When an extra Co atom in amorphous SiO₂ with one OH group per six Si (charge +2, Fermi level at mid-gap, mean over cells' lowest sites) is calculated with r2SCAN+rVV10 on r2SCAN geometries (remark: not checked against measurements; the glass is a bond-switching model), the solution energy (against bulk Co) is 2.91 eV and the solution energy (against a free Co atom) is -1.99 eV.

We ran RPBE on rescaled r2SCAN geometries on a free-standing 0.22 nm thick (0001) film of TaSi2 (space group P6222) (1 atomic layer) (remark: this method missed its lab check on elements' work functions; the relaxation wasn't fully converged) and found that its work function is 4.77 eV.

When a shorted capacitor of polar (Pca21) Hf0.5Zr0.5O2 (111) between Ru(0001) electrodes (6 cation planes thick, ordered alloy, hcp Ru strained to fit the film, abrupt single-domain model, polarization counted from cubic fluorite, with In in place of all the outermost cations and 1/2 O removed for each outermost cation at its top interface, polarized toward the top interface) is calculated with HSE06 band edges on the r2SCAN+rVV10 line-up (remark: this method missed its lab check), the electron barrier (interface that the polarization points away from) is 2.30 eV, the electron barrier (interface that the polarization points toward) is 3.33 eV, the hole barrier (interface that the polarization points away from) is 3.42 eV and the hole barrier (interface that the polarization points toward) is 2.40 eV.

When the aqueous cleavage of the Si-Si bond of SiH(OSiH3)(SiH3)-SiH3 (a cluster model of silicon's native oxide) by water (helped by NH3) (3 further explicit waters, etchant at 1 mol/L, associative path) is calculated with B3LYP-D4/C-PCM (remark: this method missed its lab check), the Gibbs energy rise at 25 °C (between the two points that set ωB97M-V's barrier) is 78.6 kJ/mol.

We ran optB88-vdW on rev-vdW-DF2 geometries on an ordered monolayer of the sulfonic acid C18H38O3S (R-SO3H → RSO3* + ½ H2, R = octadecyl) on bare RuAl(110) (3.99 molecules per nm², 1 per cell) (remark: not checked against measurements; r2SCAN+rVV10's magnetism here may be an artefact; noisy by about 0.05 eV) and found that its work function of the uncoated surface is 4.92 eV.

When an extra S atom in amorphous Ta2N (in one cell, at the most stable site, with nearby atoms Ta 2.51, Ta 2.52, Ta 2.52, Ta 2.56, Ta 2.61 Å away) is calculated with DFT-r2SCAN (remark: a most stable site has a host atom moved to another place, and a lower one may have been missed; a learned potential made the glass), the vibrational frequency of S in the fixed host (lowest of three modes) is 264 cm⁻¹, the vibrational frequency of S in the fixed host (middle of three modes) is 323 cm⁻¹ and the vibrational frequency of S in the fixed host (highest of three modes) is 332 cm⁻¹.

We ran ωB97M-V/SMD//B3LYP-D4 on the second transition state in the aqueous cleavage of the Si-N bond of Si(NH₂)₃-NH₂ (a silicon nitride cluster model) by HF₂⁻ with NH₄⁺ (3 further explicit waters, etchant at 1 mol/L, its parts already together, associative path; at this point: H transfer) and found that its Si-N Wiberg bond order (bond to the leaving group) is 0.76 and its intrinsic atomic orbital charge on the leaving N is -1.01 e.

When Li/Si co-doped rocksalt AlN with 4.17% Li and 8.33% Si on the cation sites (stress-free, one quasi-random Al42Si4Li2N48 cell) is calculated with DFT (LDA) (remark: not checked against measurements), the lattice constant a is 4.003 Å.

We ran PBEsol on r2SCAN geometries on Cd migration by the vacancy mechanism in Cu (space group Fm-3m) (on Cu's site, paired with a vacancy of Cu) (remark: not checked against measurements) and found that its migration barrier (in all three dimensions) is 0.83 eV, its top of the highest hop in which the guest moves (above the lowest guest-vacancy pair) is 0.45 eV and its solute-vacancy binding energy (positive if they attract) is 0.26 eV.

When the band of the rock of CH3 bonded to C (mixed with the twist of CH2 bonded to C and Ga; bend of OH bonded to Ga and Hf; 4 modes per cell) at the reacting site after the step O-H* + GaEt3 → O-GaEt2* + C2H6 on hydroxylated m-HfO₂(1̄11) with 2.3 terminal and 2.3 bridging OH groups per nm² (1.3 nm² cell) is calculated with r2SCAN+rVV10 (remark: such values missed their lab check in r2SCAN+rVV10; the product may have lower forms), the harmonic wavenumber of the band's lowest mode is 907 cm-1 and the harmonic wavenumber of the band's highest mode is 976 cm-1.

When the aqueous cleavage of the In-O bond of In(OH)F(H2O)-OIn(OH)2(H2O) (a cluster model of In2O3) by HF with H3O⁺ (3 further explicit waters, etchant at 1 mol/L, its parts already together, a path on which the metal first binds the new group) is calculated with ωB97M-V/SMD//B3LYP-D4 (remark: this method missed its lab check; a structure keeps a stray imaginary mode; includes the metal's uptake of water; the metal may hold too few waters; forms with a further bridge, which can be much lower, were left out), the Gibbs energy of the second transition state relative to the separated reactants (In-O forms and In-O breaks, 25 °C) is -107.3 kJ/mol.

When interstitial Au in amorphous HfSiO₄ (charge +3, Fermi level at mid-gap, mean over cells' lowest sites) is calculated with PBEsol on r2SCAN geometries (remark: not checked against measurements; a learned potential made the glass), the solution energy (against bulk Au) is 5.64 eV and the solution energy (against a free Au atom) is 1.91 eV.

When Ti(NMe2)4 adsorbed on fluorinated β-Ga2O3(010), with 2.9 terminal F and 8.7 bridging F per nm² (coverage 0.73 per nm², intact) is calculated with ωB97M-V//r2SCAN+rVV10 (remark: not checked against measurements; the surface is metastable, as it has a lower form), the adsorption energy (negative if bound) is -3.69 eV.

We ran RPBE//rev-vdW-DF2 on CH₃CH₂CH₂ at Al-terminated ZrAl₃(110) (D0₂₃ phase) (remark: the same calculation in rev-vdW-DF2 missed its lab check) and found that its formation energy (against CH4(g) and H2(g)) is 2.31 eV.

We ran HSE06 on r2SCAN+rVV10 geometries on HfO₂:Nd (Pca2₁, 6.25% cation-site substitution, 1.56% of O sites vacant for charge balance) ((111) film at 0% biaxial strain, one quasi-random Hf30Nd2O63 cell, lowest unconstrained path found for polarization reversal in 32 formula units) (remark: not checked against measurements) and found that its switching barrier is 57.6 meV per formula unit.

We ran G0W0@ωB97X-D3(BJ)//ωB97X-D3(BJ) on gaseous GaFCl2 (name: dichlorofluorogallium) (remark: not checked against measurements) and found that its binding energy of occupied level 2 (counted from the highest, with levels of like energy grouped) is 12.8 eV, its binding energy of occupied level 3 (counted from the highest, with levels of like energy grouped) is 13.1 eV, its binding energy of occupied level 4 (counted from the highest, with levels of like energy grouped) is 13.7 eV, its binding energy of occupied level 5 (counted from the highest, with levels of like energy grouped) is 15.0 eV, its binding energy of occupied level 6 (counted from the highest, with levels of like energy grouped) is 15.1 eV and its binding energy of occupied level 7 (counted from the highest, with levels of like energy grouped) is 15.2 eV.